Calculated properties

1. trigonal Ta2AcCs3O8 (space group P-3m1): r²SCAN electron effective mass 0.46 m₀
2. orthorhombic Cr2HfCP (space group Cmcm): r²SCAN heat of formation -0.5 eV/atom
3. cubic Ti4CuSe8 (space group F-43m): r2SCAN+SOC orbital contribution to the Ti magnetic moment with spins oriented along the a axis -0.003 μ_B
4. orthorhombic Pt5CoMn2 (space group Pbam): r²SCAN free-carrier plasma frequency 3.56 eV, √⟨v_F²⟩ 3.84 ×10⁵ m/s, product of resistivity and mean free path 16.5 ×10⁻¹⁶ Ω m², lowest plasma frequency ω_p 2.89 eV, largest principal plasma frequency 3.87 eV, ρλ along the most favorable axis 14.0 ×10⁻¹⁶ Ω m²
5. monoclinic IrCa2Sr3 (space group C2/c): r2SCAN+rVV10 free-carrier plasma frequency 2.11 eV, √⟨v_F²⟩ 3.41 ×10⁵ m/s, product of resistivity and mean free path 40.0 ×10⁻¹⁶ Ω m², lowest plasma frequency ω_p 1.96 eV, largest principal plasma frequency 2.34 eV, ρλ along the most favorable axis 34.1 ×10⁻¹⁶ Ω m²
6. orthorhombic CaCsP3O9 (space group Pnma): r²SCAN m_e* along b 0.55 m₀, electron mass parallel to the c-axis 0.57 m₀, electron m* (∥ a) 0.57 m₀
7. trigonal BaSnS2O8 (space group P-3): r2SCAN+SOC VB spin splitting 0.00 meV, linear spin-splitting coefficient for holes 0.00 eV Å, energy separation of the spin-split conduction bands 0.00 meV, CB spin-splitting coefficient α 0.00 eV Å
8. cubic Fe4TaTi (space group F-43m): r2SCAN+SOC μ₀M_spin 1.05 T
9. Ti3Pd2Zn (space group P4mm): r²SCAN average Bader charge of Ti 0.98 e, average Bader charge of Pd -1.24 e, average Bader charge of Zn -0.32 e
10. orthorhombic NiMg14Y (space group Amm2): r²SCAN N(E_F) 0.43 per eV per atom
11. monoclinic RuAg3F7 (space group Cm): r²SCAN electron DOS effective mass 5.3 m₀, conduction-band effective DOS at 300 K 3.1e+20 cm^-3, ΔE to next CB 1.16 eV, hole eff. mass 5.2 m₀, hole density-of-states effective mass 7.9 m₀, effective density of states in the valence band at 300 K 5.6e+20 cm^-3
12. tetragonal Sn2La2Sr (space group P4/mbm): r²SCAN atomic volume 34 Å³/atom
13. tetragonal RuMgSc2 (space group P4/mmm): r²SCAN optical absorption per unit volume of a small spherical particle in water between 400 and 700 nm 18 μm²/μm³, optical absorption per unit volume of a small spherical particle in water between 700 and 1350 nm 5.7 μm²/μm³
14. Mg3Hf2In3 (space group Pmmm): r²SCAN interband part of Im ε(ω) at a photon energy of 0.5 eV 14, interband part of Im ε(ω) at a photon energy of 0.75 eV 16, interband part of Im ε(ω) at a photon energy of 1 eV 20, interband part of Im ε(ω) at a photon energy of 1.25 eV 25, interband part of Im ε(ω) at a photon energy of 1.5 eV 26, interband part of Im ε(ω) at a photon energy of 2 eV 25
15. C6H11N7O4 (space group P-1): r2SCAN+rVV10 band-gap shift per unit pressure -151 meV/GPa, theoretical band-gap deformation potential dE_g/d ln V 3.21 eV, theoretical derivative of the smallest direct gap with respect to ln V 2.69 eV, bulk modulus B 21.3 GPa
16. trigonal Rb3YB2O6 (space group P-3m1): HSE theoretical electronic band gap 4.4 eV
17. HfAu2Zn (space group Fm-3m): r²SCAN colour parameter L* 75, CIE a* -4, CIELAB b* (+ yellow, − blue) 4, CIELAB chroma C* 6
18. orthorhombic InZn6Mg6 (space group Immm): r²SCAN ε′(633 nm) -34, absorptive part ε_2 of the complex permittivity for 633 nm light 16
19. trigonal Al2EuSi2 (space group P-3m1): r²SCAN m(Eu) 6.76 μ_B, m(Si) -0.03 μ_B
20. orthorhombic PtRhBa (space group Imma): r²SCAN interband part of Im ε(ω) at a photon energy of 3 eV 11, interband part of Im ε(ω) at a photon energy of 5 eV 7.1
21. orthorhombic Pt5Pd5La2 (space group Pmmm): r²SCAN (remark: metallic, and in good metals electrons carry most of the heat) bulk modulus divided by modulus of rigidity 2.67, longitudinal acoustic velocity 4.35 km s⁻¹, speed of sound (transverse waves) 2.17 km s⁻¹, average elastic wave velocity v_m 2.44 km s⁻¹, θ_Debye 275 K, minimum lattice thermal conductivity κ_min 0.69 W/m-K
22. orthorhombic Ga2AuPd3 (space group Ibam): r²SCAN interband part of Im ε(ω) at a photon energy of 0.5 eV 35, interband part of Im ε(ω) at a photon energy of 0.75 eV 19, interband part of Im ε(ω) at a photon energy of 1 eV 9.4, interband part of Im ε(ω) at a photon energy of 1.25 eV 18, interband part of Im ε(ω) at a photon energy of 1.5 eV 31, interband part of Im ε(ω) at a photon energy of 2 eV 20
23. monoclinic PaIBr (space group C2/m): HSE theoretical electronic band gap 0.4 eV
24. cubic Fr2NaCmF6 (space group Fm-3m): r²SCAN Cm magnetic moment 6.36 μ_B